DFT results

GeO3Tl2 (P-1, No. 2), (001) facet; r²SCAN; surface energy 0.25 J/m2
Mn5Ga12 (Amm2), (120) surface; r²SCAN; surface energy 0.91 J/m2